Computed values

We ran DFT-r2SCAN on Co1 N1 Si1 Y1 in P4/nmm, No. 129 and found that its reflectance at a wavelength of 450 nm is 34 %, its reflectance at a wavelength of 550 nm is 34 %, its reflectance at a wavelength of 633 nm is 29 % and its reflectance at a wavelength of 650 nm is 30 %.
When Al9 Cu3 Mg1 in C2/m, No. 12 is calculated with DFT-r2SCAN, the density of states at the Fermi level is 0.32 per eV per atom.